First-principles data

compound & space group & case & method & remark & result & experiment \\
\hline
Co3Cu & C2/m & - & DFT-LDA & - & electronic DOS in a window of about ±0.4 eV centered on the Fermi energy 1.099 states/eV per atom; spin polarization near the Fermi level -47.77 %; maximum atom-resolved spin moment 1.585 Bohr magnetons & - \\
Sn3Si & I-42d & - & SevenNet-l3i5 (machine-learned potential) & - & formation enthalpy 0.2 eV/atom & - \\
InGaAl4N6 & Cm & neutral N vacancy (site 5 of 6), 36-atom cell & GGA-PBE & - & average nearest-neighbor outward relaxation at the defect site -0.066 Å; largest host-atom relaxation distance 0.271 Å & - \\
barium hydride chloride & - & (100) thin film, thickness: approx. 9 Å & RPBE & - & CBM depth below vacuum 1.0 eV & - \\
TaW2Mo2N5 & P3m1 & neutral Mo vacancy (site 2 of 2), 40-atom cell & GGA-PBE & - & electronic DOS in a window of about ±0.4 eV centered on the Fermi energy 0.430 states/eV per atom & - \\
AlFe2Si & Fm-3m & (110) surface, 5.9 Å film & PET-OMat-S (machine-learned potential) & - & specific surface energy 2.0 J/m² & - \\
HfSe8Zr3 & - & Br-for-Se substitution (BrSe) (site 2 of 6) in a sheet, 1/24 substitution & r²SCAN & doubtful & ΔE_sub 0.5 eV & - \\
3R-tungsten disulfide & R3m & two-dimensional (2D) nanosheet, 2L & LDA (VWN) & - & hole eff. mass (directional harmonic avg.) 0.894 m_e & - \\
AuLiO2 & C2/c & Co-for-Au substitution (CoAu), dopant: Co, 12.5% & GGA-PBEsol & - & lattice parameter a 10.84 Å; lattice constant b 3.871 Å; c-axis length 5.298 Å; average distance from the dopant site to its 4 nearest neighbors 1.815 Å; per-atom volume change ΔV/V0 -2.197 % & - \\
rock-salt lead telluride & - & - & GGA-PBE & - & theoretical maximum gap around the Fermi energy 0.828 eV; theoretical highest occupied to lowest unoccupied eigenvalue gap 0.828 eV & band gap = 0.31 eV (cubic, 298 K) \\
3R-niobium diselenide & - & two-dimensional (2D) nanosheet, 1-layer-thick film & DFT-LDA & doubtful: the k-mesh, or the interpolation on it, may be too coarse & electronic DOS in a window of about ±0.2 eV centered on the Fermi energy 0.888 states/eV per atom & - \\
GeSi3 & Pmn21 & (110) surface plane, film thickness: 10.4 Å, termination: H & GGA-PBE & doubtful: it includes the strain energy of another functional's geometry & surface energy referenced to the bulk and molecular H2 0.294 J/m² & - \\
BaSr3Pb4 & Cm & - & PET-OMat-S (machine-learned potential) & - & polycrystalline shear modulus in the Voigt-Reuss-Hill approximation 13.18 GPa; Young's modulus (Voigt–Reuss–Hill average) 33.97 GPa; highest phonon frequency at q = 0 for the cell used in the calculation 107.4 1/cm; enthalpy of mixing ΔH_mix from the Cmcm end members BaPb and SrPb 8.613 meV per atom; VRH Poisson's ratio 0.289; aggregate compressional wave velocity VP 2.603 km s⁻¹ & - \\
zinc-blende cadmium selenide & - & (110) surface plane, 6.6 Å thin film & HSE06@PBE & - & theoretical band gap 2.2 eV & bulk CdSe (zincblende, F-43m): band gap = 1.7 eV (300 K) \\
HfVSi & P4/nmm & Al substituting for Si, 1 in 8 & r²SCAN & - & lattice parameter a 3.653 Å; c-axis length 7.175 Å; average distance from the dopant site to its 9 nearest neighbors 2.681 Å; per-atom volume change ΔV/V0 0.914 % & - \\
Hf6N8TiZr & Cm & - & SevenNet-l3i5 (machine-learned potential) & - & bulk modulus 274 GPa & - \\